| Crystal | Space group | System | Theory | Result |
|---|---|---|---|---|
| WNbO₄ | I4̄m2, tetragonal | - | r²SCAN | cell length a 3.986 Å; unit-cell parameter c 8.518 Å; mass density 8.360 g/cm^3; mean distance to the closest neighbouring atom 1.993 Å; shortest Nb–neighbor distance in the first coordination shell 1.993 Å; longest Nb bond length in the first coordination shell 2.148 Å |
| TaTiRu2Rh2Co2 | Pmmm | +2.4% biaxial strain in the (001) plane | PBEsol | cell length a 3.778 Å; b-axis lattice constant 3.872 Å; unit-cell parameter c 7.364 Å; mass density 11.63 g/cm^3; mean distance to the closest neighbouring atom 2.630 Å; shortest Ta–neighbor distance in the first coordination shell 2.657 Å |
| ordered LiTa₀.₅Nb₀.₅O₃ | C2, monoclinic | ε_biax = -1% in the (100) plane | r²SCAN | cell length a 5.067 Å; b-axis lattice constant 9.532 Å; unit-cell parameter c 4.989 Å; mass density 5.428 g/cm^3; mean distance to the closest neighbouring atom 1.984 Å; shortest Li–neighbor distance in the first coordination shell 2.058 Å |
| Cr₂HgO₅ | Cmcm, orthorhombic | - | PBE+U | cell length a 3.471 Å; b-axis lattice constant 11.07 Å; unit-cell parameter c 12.19 Å |